First-principles data

tetragonal CuAlO₂ [P4mm, tetragonal] by DFT-PBE -> density of states within about 0.2 eV of the Fermi level 0.320 states/eV per atom, mean Fermi velocity 1.598 10⁵ m/s
PbBrI [P3m1], +0.8% biaxial strain in the (0001) plane by DFT (LDA) -> energy relative to the unstrained cell 0.418 meV/atom, mean in-plane stress, positive in tension 0.237 GPa